DFT results

PBEsol on HSE06 geometries predicts that substitutional aluminum on the silicon site adjacent to substitutional fluorine on the oxygen site in hafnon (HfSiO<sub>4</sub>) (charge +1, spin 1/2, about C1 symmetry, nucleus: F with 1 Al at 1.73 Å and 2 Hf at 2.19 to 2.48 Å, part of the defect, 2.78 Å from the atom with the most spin) (remark: in a test radical the isotropic part was over 25% off the all-electron value) has an isotropic ¹⁹F hyperfine coupling constant of -4.51 MHz and a ¹⁹F dipolar hyperfine coupling T (A∥ = A<sub>iso</sub> + 2T) of 5.64 MHz.

hybrid DFT (HSE06) predicts that substitutional fluorine on the oxygen site adjacent to substitutional zinc on the aluminum site in alpha-Al<sub>2</sub>O<sub>3</sub> (charge -1, spin 1/2, about C1 symmetry, nucleus: F with 2 Al at 1.75 to 2.10 Å and 1 Zn at 2.06 Å, part of the defect, 2.06 Å from the atom with the most spin) (remark: this charge is never the stable one; in a test radical the isotropic part was over 25% off the all-electron value) has an isotropic ¹⁹F hyperfine coupling constant of 1920 MHz and a ¹⁹F dipolar hyperfine coupling T (A∥ = A<sub>iso</sub> + 2T) of 155 MHz.

r2SCAN on HSE06 geometries gives F on O's site next to N on O's site in HfO2 [Pca21] (charge +1, spin 1/2, on the O site with 3 Hf at a mean 2.10 Å and the O site with 3 Hf at a mean 2.10 Å, about C1 symmetry, nucleus: F with 3 Hf at 2.13 to 2.34 Å, part of the defect, 2.86 Å from the atom with the most spin) (remark: the electron may be partly the host's own; in a test radical the isotropic part was over 25% off the all-electron value) an isotropic ¹⁹F hyperfine coupling constant of -8.97 MHz and a ¹⁹F dipolar hyperfine coupling T (A∥ = A<sub>iso</sub> + 2T) of 1.56 MHz.

hybrid DFT (HSE06) gives substitutional fluorine on the oxygen site adjacent to substitutional niobium on the zirconium site in monoclinic ZrO<sub>2</sub> (charge +1, spin 1/2, on the O site with 3 Zr at a mean 2.09 Å, about C1 symmetry, nucleus: F with 2 Zr at 2.15 to 2.28 Å and 1 Nb at 2.23 Å, part of the defect, 2.23 Å from the atom with the most spin) (remark: in a test radical the isotropic part was over 25% off the all-electron value) an isotropic ¹⁹F hyperfine coupling constant of 5.14 MHz and a ¹⁹F dipolar hyperfine coupling T (A∥ = A<sub>iso</sub> + 2T) of 22.3 MHz.

r2SCAN on HSE06 geometries predicts that substitutional fluorine on the oxygen site adjacent to a hydrogen interstitial defect in cubic Y<sub>2</sub>O<sub>3</sub> (charge -1, spin 1/2, about C1 symmetry, nucleus: F with 4 Y at 2.35 to 2.46 Å and 1 H at 2.48 Å, part of the defect, 2.35 Å from the atom with the most spin) (remark: in a test radical the isotropic part was over 25% off the all-electron value) has an isotropic ¹⁹F hyperfine coupling constant of 12.4 MHz and a ¹⁹F dipolar hyperfine coupling T (A∥ = A<sub>iso</sub> + 2T) of 2.18 MHz.